We ran r2SCAN on tetragonal Mn₁₀CuGe₅ (space group I422, tetragonal) and found that its nearest-neighbour bond length d(Cu–Ge) is 2.51 Å, its minimum Mn–Mn interatomic distance is 2.51 Å and its nearest-neighbour bond length d(Mn–Ge) is 2.52 Å.
We ran r2SCAN+rVV10 on monoclinic Rb₃Sc₂UTe₆ (space group C2/m, monoclinic) and found that its effective density of states at the valence band edge at 300 K is 2.2e+20 cm⁻³, its energy separation to the next valence band of the same spin is 0.00 eV and its energy spacing ΔE between the α- and β-spin valence-band tops is 1.14 eV.
We ran r2SCAN on tetragonal LiPdPSe₄ (space group I4/mcm, tetragonal) and found that its EFG Vzz (Se) is 38.1 ×10²¹ V/m² and its Se quadrupolar asymmetry parameter ηQ is 0.84.
We ran r2SCAN on monoclinic Ca₂MgTeO₆ (space group C2/m, monoclinic) and found that its energy above the hull (EAH) is 19 meV/atom, its cohesive energy (E_coh) is 5.05 eV atom⁻¹, its crystal density is 4.65 g/cm3 and its DFT+SOC formation energy is -2.524 eV atom⁻¹.
We ran r2SCAN + spin-orbit coupling on cubic Mg₃HgSe₄ (space group P-43m, cubic) and found that its split-off energy Δso is 0.35 eV, its valence-band spin splitting Δv is 0.00 meV and its spin-splitting energy ΔE (CB) is 0.00 meV.
We ran r2SCAN on monoclinic KNaSi₂O₅ (space group P2₁/c, monoclinic) and found that its r2SCAN band gap before spin-orbit correction is 5.36 eV.
When trigonal FeCo₃Ga₂ (space group P-3m1, trigonal) is calculated with r2SCAN, the elastic stiffness C11 is 354 GPa, the elastic stiffness C12 is 121 GPa, the elastic stiffness C13 is 94.7 GPa, the elastic stiffness C33 is 366 GPa, the elastic stiffness C44 is 90.3 GPa and the elastic stiffness C14 is 38.1 GPa.
When triclinic C₁₃H₁₄N₄O₅ (space group P-1, triclinic) is calculated with r2SCAN+rVV10, the electron effective mass along [010] is 4.8 mₑ.
When orthorhombic ZrTiSn (space group Pnma, orthorhombic) is calculated with r2SCAN, the formation energy from the elements is -0.51 eV atom⁻¹.
When BaMgPt2Sn (space group I-4m2) is calculated with r2SCAN, the worst-axis ρ0λ is 24.1 ×10⁻¹⁶ Ω m².
When Hf4NiCuP2 (space group Pm) is calculated with r2SCAN, the elastic stiffness C11 is 322 GPa, the elastic stiffness C12 is 107 GPa, the elastic stiffness C13 is 98.0 GPa, the elastic stiffness C22 is 299 GPa, the elastic stiffness C23 is 123 GPa and the elastic stiffness C33 is 262 GPa.
When orthorhombic BaAg₂ZrS₄ (space group I222, orthorhombic) is calculated with r2SCAN+rVV10, the mean Bader atomic volume of silver is 21.0 Å³, the mean Bader atomic volume of barium is 26.9 Å³, the mean Bader atomic volume of zirconium is 14.3 Å³ and the mean Bader atomic volume of sulfur is 28.7 Å³.